isolated Ti atom on substrate-free 1T-PtS2 single layer with a cross-layer S vacancy pair on nearest-neighbour top and bottom sites
functional: RPBE on r2SCAN+rVV10 geometries
remark: not checked against measurements; may not be converged; the empty opening is metastable; a trap on the path costs more to leave
penetration barrier through the sheet from the landing site: 0.26 eV

clean GaN(10-10), B atom (in BCl2; bonded to 2 Cl, and to N of the surface) of reacted BCl3 (split into BCl2 (on N) and Cl (on Ga)), surface coverage 1.01 nm⁻²
functional: HSE06 ΔSCF on r2SCAN+rVV10 geometries
remark: not checked against measurements; other products may be lower; less sure, as electrons probably drifted into a level that the hole pulls down
B 1s XPS peak shift in binding energy, referenced to B with 3 bonded Cl neighbours in BCl3 vapour: -2.30 eV

amorphous SiO2 with 4.1 Si-CH3 per nm², recoil ejection of Si(CH3)2 from the surface, whole Si(CH3)2 group kicked along the outward surface normal, 2 Si–O bonds to the surface, group's Si atom 2.64 Å below the topmost atom, 1.45 nm² cell, 0 K
functional: HSE06 on r2SCAN geometries
remark: not checked against measurements; a learned potential made the glass
rigid separation energy of neutral Si(CH3)2 from the surface (no atoms relaxed): 10.67 eV

an isolated pair of neutral Zn and Zr atoms, lowest electronic state found, head-on collision, by centre-of-mass energy
functional: scalar-relativistic r2SCAN
remark: not checked against measurements
r_min(E = 300 eV): 0.819 Å
r_min(E = 1000 eV): 0.608 Å
r_min(E = 3000 eV): 0.4272 Å

Zn at the Σ11 STGB (boundary plane (113), tilt axis [1-10]) in fcc Rh, on Rh sites, solute coverage 2.78 atoms/nm²
functional: PBEsol + Landauer transport
remark: the same calculation in r2SCAN missed its lab check on pure metals' clean boundaries; may not be converged
RA_doped − RA_clean: 0.125 fΩ m²
Sharvin-corrected specific resistance: 0.326 fΩ m²
average probability of electron reflection: 43.3 %
Landauer–Büttiker conductance per unit area: 1.329 ×10¹⁵ S/m²

AsH3/Mo(110), clean surface, coverage 0.89 per nm², reacted: split into As (on Mo) and 3 × H (on Mo), 3 As-H bonds opened
functional: RPBE
remark: the same calculation in r2SCAN+rVV10 missed its lab check; other products may be lower
reactive adsorption energy relative to the gas-phase molecule (negative = exothermic): -4.18 eV

the gas-phase dissociative ionization e⁻ + AlMeI2 → AlI2 + CH3⁺ + 2 e⁻
functional: B2GP-PLYP-D3(BJ)//ωB97X-D3(BJ)
remark: not checked against measurements
thermochemical reaction threshold ΔE(0 K): 13.09 eV

rutile TiO2 with 1 Ti replaced by Al and 1 by Sb in a supercell of 8 formula units, minimum-energy arrangement among those tried, cell and ions relaxed to zero stress, Imm2
functional: DD-PBE0 on r2SCAN+rVV10 geometries
remark: not checked against measurements
theoretical band gap: 3.30 eV

reaction Ti(N(CH3)2)2Cl2(g) + 4 SiHCl3(g) → TiSi2(s) + 2 SiCl4(g) + 2 CH3NCH2(g) + 6 HCl(g)
functional: rev-vdW-DF2
remark: this method missed its lab check, putting depositions too far uphill
reaction energy (electronic): 7.46 eV
reaction Gibbs energy at 200 °C with all gaseous species at partial pressures of 1 bar: 4.06 eV
reaction Gibbs energy at 300 °C with all gaseous species at partial pressures of 1 bar: 3.44 eV
reaction Gibbs energy at 400 °C with all gaseous species at partial pressures of 1 bar: 2.82 eV

amorphous InGaZnO4 with 6.9 OH per nm², surface Ga atom (bonded to 3 O, and to F of the adsorbate; 1.2 Å below the adsorbate-free surface's top heavy atom) beside reacted HF (split into F (on Ga) and H (on O)), coverage 0.86 per nm²
functional: r2SCAN+rVV10
remark: one small patch, and a learned potential made the glass; the surface is metastable, as it has a lower form; other products may be lower
shortest Ga–O bond length: 1.81 Å
longest Ga–O bond: 1.89 Å
substrate–adsorbate bond distance d(Ga–F): 1.80 Å

dual cation-doped m-HfO2 (P21/c) with La on 6.25% and Sc on 6.25% of cation sites and charge-compensating vacancies on 3.12% of O sites, stress-free, Hf28La2Sc2O62 SQS supercell, one configuration
functional: HSE06
remark: not checked against measurements
average high-frequency dielectric constant ε∞: 4.20

gas-phase reaction Mo(OMe)4 → Mo(OMe)3 + OMe
functional: r2SCAN-D4//PBE0-D3(BJ)
remark: not checked against measurements; a ground state's spin is unsure
BDE_298: 303.7 kJ mol⁻¹